## hydroxylated β-Ga2O3(010) at a terminal OH coverage of 5.8 nm⁻² and a bridging OH coverage of 5.8 nm⁻², surface O atom (bonded to H and Ga, and to Ga of the adsorbate; 0.3 Å below the adsorbate-free surface's top heavy atom) beside the adsorbed product of the step O-H* + GaEt3 → O-GaEt2* + C2H6, surface coverage 0.73 nm⁻²
r2SCAN ΔSCF on r2SCAN+rVV10 geometries results
remark: its lab check passed, but had no case like this; the product may have lower forms
O 1s BE (vs. E_vac of the adsorbate-free surface, one-point calibration to experiment): 537.41 eV
XPS chemical shift of O 1s from the substrate component: 1.67 eV
ΔBE_initial(O 1s) vs. substrate peak: 0.81 eV
final-state (screening) contribution to the O 1s binding energy shift from the substrate line: 0.86 eV

## hydroxylated monoclinic ZrO2(-111) surface (4.5 bridging OH/nm²), surface O atom (bonded to 3 Zr, and to Si of the adsorbate; 1.1 Å below the adsorbate-free surface's top heavy atom) beside intact adsorbed SiH2(NEt2)2, surface coverage 0.75 nm⁻²
PBEsol ΔSCF on r2SCAN+rVV10 geometries results
remark: its lab check passed, but had no case like this; a bond of the surface opens
O 1s BE (vs. E_vac of the adsorbate-free surface, one-point calibration to experiment): 535.37 eV
XPS chemical shift of O 1s from the substrate component: 0.54 eV

## adsorbate-free Cu(111), O atom (bonded to C and Si) of intact adsorbed SiMe(OMe)3, surface coverage 1.14 nm⁻²
RPBE ΔSCF on r2SCAN+rVV10 geometries results
remark: its lab check passed, but had no case like this; the hole is probably overscreened in this small cell; a charge-transfer final state, so the main line may lie higher
O 1s binding energy (referenced to the Fermi level, calibrated to one measured line): 533.26 eV

## hydroxylated α-Al2O3(1-102) surface with 4.1 terminal and 4.1 bridging OH groups per nm², O atom (bonded to H and C, and to Al of the surface; accepting an H bond from O, donating an H bond to O) of intact adsorbed MeOH, surface coverage 0.82 nm⁻²
HSE06 ΔSCF on r2SCAN+rVV10 geometries results
O 1s BE (vs. E_vac of the adsorbate-free surface, one-point calibration to experiment): 538.52 eV
XPS chemical shift of O 1s from the substrate component: 2.76 eV

## clean rutile TiO2(110) surface, O atom (in ClMoO2; bonded to Mo, and to Ti of the surface) of reacted MoO2Cl2 (split into ClMoO2 (on O and Ti) and Cl (on Ti)), surface coverage 0.87 nm⁻²
HSE06 ΔSCF on r2SCAN+rVV10 geometries results
remark: its lab check passed, but had no case like this; other products may be lower
O 1s BE (vs. E_vac of the adsorbate-free surface, one-point calibration to experiment): 537.05 eV
XPS chemical shift of O 1s from the substrate component: 0.91 eV

## fluorinated (001)-oriented m-HfO2 slab with 7.6 bridge-bonded F atoms per nm², surface O atom (bonded to 2 Hf, and to Ti of the adsorbate; 0.2 Å below the adsorbate-free surface's top heavy atom) beside intact adsorbed TiCl4, surface coverage 0.95 nm⁻²
PBEsol ΔSCF on r2SCAN+rVV10 geometries results
remark: its lab check passed, but had no case like this; one of several forms of this termination; the surface is metastable, as it has a lower form
O 1s BE (vs. E_vac of the adsorbate-free surface, one-point calibration to experiment): 536.68 eV
XPS chemical shift of O 1s from the substrate component: 0.17 eV

## ZnO(0001) (wurtzite, hydroxylated, 5.6 bridging OH/nm²), surface O atom (bonded to Zn, and to Sn of the adsorbate; 0.7 Å above the adsorbate-free surface's top heavy atom) beside the adsorbed product of the step O-H* + Sn(tBu)(NMe2)3 → O-Sn(tBu)(NMe2)2* + HNMe2, surface coverage 0.92 nm⁻²
PBEsol ΔSCF on r2SCAN+rVV10 geometries results
remark: its lab check passed, but had no case like this; the slab has an unscreened polarization field; the slab's own field lowers the top's lines by roughly 0.2 eV against the substrate's; the product may have lower forms
O 1s BE (vs. E_vac of the adsorbate-free surface, one-point calibration to experiment): 532.29 eV
XPS chemical shift of O 1s from the substrate component: -1.24 eV

## α-cristobalite SiO2(101) with 4.9 single silanols per nm², O atom (in a molecule with no bond to the surface; bonded to B and C; accepting an H bond from O; one of 3 alike) of intact adsorbed B(OEt)3, coverage 0.61 per nm²
HSE06 ΔSCF on r2SCAN+rVV10 geometries results
remark: its lab check passed, but had no case like this
O 1s BE (vs. E_vac of the adsorbate-free surface, one-point calibration to experiment): 538.80 eV
XPS chemical shift of O 1s from the substrate component: 0.85 eV

## non-crystalline InGaZnO4 carrying 6.9 OH per nm² of surface, surface O atom (bonded to H and In, and to Al of the adsorbate; 0.7 Å above the adsorbate-free surface's top heavy atom) beside the adsorbed product of the step O-H* + O-AlCl2* → (O)2AlCl* + HCl (earlier: AlCl3 monomer binds at O-H and loses Cl as HCl), surface coverage 0.86 nm⁻²
HSE06 ΔSCF on r2SCAN+rVV10 geometries results
remark: its lab check passed, but had no case like this; one small patch, and a learned potential made the glass; the surface is metastable, as it has a lower form; the product may have lower forms
O 1s BE (vs. E_vac of the adsorbate-free surface, one-point calibration to experiment): 536.67 eV
XPS chemical shift of O 1s from the substrate component: 2.13 eV